DFT results

Q: What does HSE06@PBE give for Li2PdP2O7 in Imma?
A: The computed minimum direct band gap is 2.717 eV.

Task: estimate the GGA-PBE result for Au4PbSnP4 in Amm2 (-1.5% biaxial strain in the (001) plane).
Answer: computed band gap 0.00 eV